{"compound": "Sc₂Ge₂S₅", "space_group": "P-3m1", "system": "two-dimensional crystal, layer count 1", "method": "vdW-DF-cx", "energy of cleavage [J m⁻²]": 0.36}
{"compound": "cesium tetrafluoridobromate(III) (CsBrF₄)", "space_group": "C2/m", "system": "Se_{Br} defect (site 2 of 2), 1 out of 4", "method": "HSE06@PBE", "remark": "doubtful", "theoretical largest energy gap near the Fermi level [eV]": 2.644}
{"compound": "In₆P₂Sb₃As", "space_group": "Pmm2", "method": "DFT-PBEsol", "In₃PAs₂–In₃PSb₂ mixing energy (Pmm2 endmembers as reference) [meV per atom]": 13.67}
{"compound": "Hf2Ta2S4TeSe3", "system": "sheet", "method": "PET-OMat-S (machine-learned potential)", "E_mix (reference: HfTaS₂Se₂ and HfTaS₂Te₂ sheets of the same type) [meV per atom]": 1.869}